Calculated properties

compound  space group  case  method  remark  result
Br₁₂Ir₂KNa₂Rb₃  Cm  -  PBEsol  doubtful  hole eff. mass (directional harmonic avg.) 2.474 mₑ
Ga2Al3N5  C2/m  (001) surface, 9.2 Å film  HSE06  -  conduction band minimum below the vacuum level 2.57 eV